DFT results

Compound, Space group, Method, Remark, Energy of mixing from GaAlP2 and InAlP2 in the R3m structure [meV/atom]
In2GaAl3P6, Cm, HSE06, doubtful: it includes the strain energy of another functional's geometry, -1.446